First-principles data

## hydroxylated (101) face of α-cristobalite SiO2 with 4.9 OH nm⁻² present as single silanols, band of the Hf-O stretch of OH bonded to Hf (one mode per cell) at the reacting site before the step Hf-O-H* + Hf(NMe2)4 → Hf-O-Hf(NMe2)3* + HNMe2 (earlier: HfCl4 binds at O-H and loses Cl as HCl, then H2O replaces the grafted group's Cl with OH, releasing HCl (three times)), 1.6 nm² surface cell
rev-vdW-DF2 results
remark: not checked against measurements; less sure, as it couples to atoms that were held
surface-normal component of the infrared intensity per cell: 96 km/mol